Computed values

N₂H₄ adsorbed on the Rh(111) surface by rev-vdW-DF2 → d_min(N–Rh), adsorbate N to surface Rh 2.13 angstrom, adsorbate N–H bond length 1.03 angstrom, N–N bond length in the adsorbate 1.48 angstrom